Calculated properties

With PBEsol on HSE06 geometries, we obtain for N on O's site with added H (charge +6; 1.6 Å into the amorphous InGa3Zn2O8 from the interface; nearest its centre are O at 1.2 Å, N at 1.7 Å and H at 1.7 Å) in a stack of amorphous Al2O3/amorphous InGa3Zn2O8 heterostructure (remark: atoms' shifts narrowly missed their lab check; one small model of the interface; includes a wider rearrangement of the stack; an unsure alignment) an initial-state O 1s binding-energy shift caused by the defect (one atom 4.0 Å from the defect's centre, the higher in value of 2 sorts there) of 0.59 eV, an initial-state Zn 2p binding-energy shift caused by the defect (one atom 4.2 Å from the defect's centre) of 0.75 eV, an initial-state O 1s binding-energy shift caused by the defect (one atom 4.4 Å from the defect's centre) of 0.72 eV, an initial-state O 1s binding-energy shift caused by the defect (one atom 4.5 Å from the defect's centre) of 0.54 eV and an initial-state In 3d binding-energy shift caused by the defect (one atom 4.5 Å from the defect's centre) of 0.76 eV.